First-principles data

Compound & Symmetry & Case & Functional & Remark & Result & measured \\
\hline
HfMn3 & P3m1 & ion: Mn, by: vacancy, directions: 1 & a learned potential (on structures that it relaxed and DFT didn't) & - & diffusion barrier of manganese vacancies along the easiest route, computed with a machine-learning force field (MLFF) 0.69 eV & - \\
Pb4GeTe5 & R-3m & - & r2SCAN+rVV10 & - & shear modulus μ 30 GPa; elastic modulus 74 GPa & - \\
HoFe4P2 & P42/mnm & - & r²SCAN & 4f levels left out & calculated bandgap 0.00 eV & - \\
La2SbBr2 & R-3m & - & r2SCAN+rVV10 & - & net magnetic moment μ 0.00 μ_B/atom & - \\
Y6GaTe3Se2 & C2/m & temperature: 300 & r2SCAN+rVV10 & - & Γ_4ph/Γ_total of heat-carrying phonons at 300 K (r2SCAN, BTE) 10.4 %; MFP below which phonons contribute 50% of κ_lat at 300 K (r²SCAN, BTE) 30.9 nm & - \\
TlAlTe2 & I4/mcm & - & r²SCAN & - & formation enthalpy -0.57 eV/atom & - \\
Cd3Zn12MnSe16 & I-43m & (321) facet & r²SCAN & - & surface formation energy 0.59 J m⁻² & - \\
YZr2Ru3 & P4/mmm & - & r²SCAN & - & formation enthalpy -0.62 eV/atom & - \\
ordered Mg0.2Hg0.8Se & I-4m2 & H_i center & the study of a defect in HSE06 (with r2SCAN+rVV10's lattice and size correction) & - & H⁺ interstitial formation energy at the valence band edge with respect to gas-phase H2 (HSE06 hybrid functional) 0.47 eV & - \\
Ba3Sc4O9 & R-3 & - & r²SCAN & - & mass per unit volume 5.30 g/cc; formation energy ΔE_cp relative to the most competing phases -15 meV/atom; E_coh 6.51 eV/atom & - \\
hcp dysprosium & P63/mmc & - & r²SCAN & - & mass per unit volume 8.33 g/cc; density of states at the Fermi level 0.87 per eV per atom & density = 8.54 g/cm³ (hcp, 293 K) \\
KBiCu2S3 & P-1 & - & HSE06 with spin-orbit coupling & - & HSE06 direct–fundamental gap difference including SOC 0.00 eV; spin–orbit lowering of the HSE06 gap E_g 0.17 eV & - \\
KSrTbWO6 & F-43m & - & r²SCAN & - & formation enthalpy -2.96 eV/atom & - \\
ZrTi2O6 & P42/mnm & - & r²SCAN & - & ε_∞ (r2SCAN) 6.12 & - \\
LuBi(BO3)2 & R-3 & (10-14) surface & r2SCAN+rVV10 & - & IP 6.23 eV & - \\
CuGe2Sb3 & Cc & - & r²SCAN & - & formation enthalpy 0.07 eV/atom & - \\
Ba8Ga8O19 & C2/m & - & HSE06 & - & formation enthalpy -2.25 eV/atom & - \\
Hf2CuGa3 & Cm & (111) facet & RPBE & - & ΔE_ads of undissociated N2 at the RPBE level -0.48 eV & - \\
Mg4VO5 & I4/m & - & r2SCAN+U & - & surface oxygen vacancy formation energy 6.44 eV & - \\
Er3Cu3Sb4 & I-43d & (411) facet & r2SCAN+rVV10 & - & surface formation energy 1.35 J m⁻² & - \\
Zr2TiN3 & Immm & - & PBEsol & - & formation enthalpy -1.88 eV/atom & - \\
La3MgO & Pm-3m & (111) surface & r2SCAN+rVV10 & - & workfunction 3.27 eV & - \\
Ba8Ca8CrMo7F56 & P1 & - & r2SCAN+U & - & formation enthalpy -3.66 eV/atom & - \\
orthorhombic cadmium orthostannate & - & - & HSE06 & - & calculated minimum direct band gap 2.14 eV; calculated electronic band gap E_g with SOC included 2.09 eV & - \\
Na5GdMo4O16 & I41/a & - & r²SCAN & - & compression modulus 55 GPa & - \\
monoclinic strontium metaniobate & - & - & r²SCAN & - & ε_∞ (r2SCAN) 4.71 & - \\
Li3Ni4Ge2 & P-3m1 & (0001) surface & r²SCAN & - & surface formation energy 0.72 J m⁻² & - \\
TaPt2Cu & Pmmn & - & r²SCAN & - & compression modulus 255 GPa & - \\
Fe2Co3Ge & P-3m1 & (10-12) surface & RPBE & - & ΔE_ads of undissociated CO at the RPBE level -1.47 eV & - \\
LiCuIn2Se4 & I-4 & (110) facet & r²SCAN & - & surface formation energy 0.79 J m⁻² & - \\
HfIrGe & Pnma & - & PBEsol & - & mass per unit volume 15.15 g/cc; formation energy ΔE_cp relative to the most competing phases -83 meV/atom; density of states at the Fermi level 0.62 per eV per atom & - \\
ordered Hg0.4Cd0.6Se0.2S0.8 & Cm & - & r2SCAN+rVV10 & - & net magnetic moment μ 0.00 μ_B/atom & - \\